Simulation summary

Formula & Symmetry & Case & Theory & Remark & Energy relative to the 2H phase [meV atom⁻¹] \\
\hline
6R-TaSe$_2$ & R3m & relaxed from R3m polymorph 2 & rev-vdW-DF2 & doubtful: it includes the strain energy of another functional's geometry & -1.27 \\